First-principles data

Formula & System & Theory & Remark & Result \\
\hline
monoclinic hafnia & La$_{\mathrm{Hf}}$-Cu$_{\mathrm{i}}$ associate, net spin 1 μB at charge +1 and 0 μB at charge 0 & DFT-HSE06 & the host also self-traps holes; such energies were too low in their lab check & vertical emission energy if radiative (hole capture at charge 0) 0.84 eV; vertical photoionization energy (hole release from charge +1) 4.10 eV \\
hydroxylated α-cristobalite SiO$_{2}$(101) (single silanols, 4.9 OH/nm²) & band of the O-H stretch of hydrogen-bonded OH bonded to Si (the higher in wavenumber of 2 such; one mode per cell) at the reacting site before the step Ge-O-H* + Hf(NMe2)4 → Ge-O-Hf(NMe2)3* + HNMe2 (earlier: GeCl4 binds at O-H and loses Cl as HCl, then H2O replaces the grafted group's Cl with OH, releasing HCl (three times)), 1.6 nm² cell & r2SCAN+rVV10 & such values missed their lab check in r2SCAN+rVV10; rough for a hydrogen-bonded group & anharmonic wavenumber (Morse estimate) 3408 cm-1 \\
Si (silicon) & C$_{\mathrm{Si}}$-Sb$_{\mathrm{Si}}$ associate, net spin 1 μB at charge 0 and 0 μB at charge -1 & HSE06 + one-dimensional multiphonon theory & such values missed their lab check badly, and real capture can be far faster & direct multiphonon capture cross-section at 300 K (electron capture at charge 0) 4.1e-15 cm²; direct multiphonon capture cross-section at 150 K (electron capture at charge 0) 2.8e-15 cm²; direct multiphonon capture cross-section at 450 K (electron capture at charge 0) 4.2e-15 cm²; direct multiphonon capture coefficient at 300 K (electron capture at charge 0) 8.6e-08 cm³/s; activation energy of the capture cross-section near 300 K (electron capture at charge 0) 0.01 eV \\
pristine monoclinic ZrO$_{2}$($\bar{1}$11) & O atom (bonded to H and C, and to Zr of the surface; donating an H bond to O) of intact adsorbed CF3COOH, coverage 0.75 per nm² & r2SCAN on r2SCAN+rVV10 geometries & at best metastable, as a reacted form is lower; a bond of the surface opens & Bader charge of O (ground state) -1.22 e; Bader charge of O (with the core hole, counting its charge) -0.78 e; adsorbate's gain of Bader electrons with the core hole (which overstates the charge transfer) 0.30 \\
bare α-Al2O3(1-102) & C atom (in C5H7O2; bonded to 3 H and C; one of 2 alike) of reacted acetylacetone (enol) (split into C5H7O2 (on Al) and H (on O)), coverage 0.82 per nm² & PBEsol ΔSCF on r2SCAN+rVV10 geometries & not checked against measurements; other products may be lower & core-level C 1s binding-energy shift (relative to C bonded to 3 H and C in gaseous Hacac, a mean over 2 such atoms) -0.66 eV \\
non-crystalline InGaZnO$_{4}$ formed by cooling at 3 kelvin per picosecond & In atom (with a share of the trapped electrons; neighbours O at 2.07, 2.14, 2.20, 2.28 and 2.43 Å; nearest metal In at 2.85 Å; 1.89 Å from the defect) at an O vacancy with one H 2.9 Å away (charge -1; as H on metal; the missing O was bonded to 3 In; the metals nearest to the vacant site are In at 1.9 Å, In at 1.9 Å, In at 2.0 Å, Zn at 2.9 Å and Ga at 3.5 Å) & r2SCAN ΔSCF & not checked against measurements; a learned potential made the glass; metals trap two of the electrons, and in HSE06 such forms are almost never as stable as charge +1; includes a lasting rearrangement of the glass; without the cell's charged background, about 0.2 eV higher per unit of positive charge & core-level In 3d binding-energy shift (relative to its element's mean in the defect-free film) -0.53 eV \\
Ga-Zn-O in the amorphous phase (Ga:Zn at. ratio 1:2) & O atom (bonded to 3 Ga at 1.84 to 2.03 Å), defect-free, quenched sample 4 & r2SCAN with semicore states & such values missed their lab check; a learned potential made the glass & quadrupole coupling C_Q of ¹⁷O 4.88 MHz \\